Formula; Space group; Case; Theory; m_loc(Os defect), sign relative to the total moment of the cell [μ_B]
tetragonal Os2Al3; I4/mmm, No. 139; antisite Os on the Al sublattice, the 2a Al site; GGA-PBEsol; 0.93